Simulation summary

Si(111), with one H on each top Si atom, etch step (*Si)3SiF + HCl(g) → (*Si)2SiClF + *SiH (HCl breaking the Si-Si back bond), 1.15 nm² cell by RPBE//r²SCAN+rVV10 (remark: not checked against measurements) -> adsorption energy before reaction (negative if bound) -0.03 eV, reaction energy referenced to the separated reactants 0.46 eV